Simulation summary

Within r²SCAN+rVV10, wurtzite Al0.67Sc0.33N with Zn on 4.17% of the cation sites and Ti on 4.17% of the cation sites (stress-free, one quasi-random Al28Sc16Ti2Zn2N48 cell, uniform polarization reversal through the layered hexagonal structure) is found to have a volume per cation site (at the transition state) of 22.29 Å³, a c/a ratio (at the transition state) of 1.299 and a theoretical band gap (at the transition state) of 1.6 eV.
Within r²SCAN+rVV10, polar orthorhombic (Pca21) HfO2 ((011) film at 0% biaxial strain) is found to have a volume per cation site of 33.10 Å³, a mean polar displacement of the anions from their fluorite sites of 0.287 Å and a mean in-plane stress (positive if tensile) of 0.0 GPa.